PBE0-D3(BJ) run on gaseous SbCl2(NEtMe) finished: shortest centre–ligand Sb–Cl bond length = 2.350 angstrom, maximum Sb-Cl distance between the central atom and its ligands = 2.376 angstrom, Sb-N bond length (central atom to ligand) = 1.985 angstrom, IAO charge on the central Sb = 1.08 e, Bader charge of the central Sb atom = 1.60 e
ωB97X-D3(BJ) run on gaseous SbCl2(SMe)⁺, doublet, cation of: dichloro(methanethiolato)antimony finished: min. Sb-Cl distance (centre to ligand) = 2.287 angstrom, longest centre–ligand distance r_max(Sb–Cl) = 2.295 angstrom, r(Sb-S) = 2.579 angstrom, θ_Cl-Sb-Cl = 98 deg, smallest angle subtended at antimony by its chlorine and sulfur neighbours = 86 deg, largest chlorine–antimony–sulfur bond angle = 93 deg
PBE0-D3(BJ) run on gaseous SbCl3(NH2Me) finished: shortest centre–ligand Sb–Cl bond length = 2.361 angstrom, maximum Sb-Cl distance between the central atom and its ligands = 2.392 angstrom, Sb-N bond length (central atom to ligand) = 2.594 angstrom, IAO charge on the central Sb = 1.07 e, Bader charge of the central Sb atom = 1.63 e
PBE0-D3(BJ) run on gaseous SbCl2(NEt2) finished: shortest centre–ligand Sb–Cl bond length = 2.360 angstrom, maximum Sb-Cl distance between the central atom and its ligands = 2.370 angstrom, Sb-N bond length (central atom to ligand) = 1.974 angstrom, IAO charge on the central Sb = 1.08 e, Bader charge of the central Sb atom = 1.61 e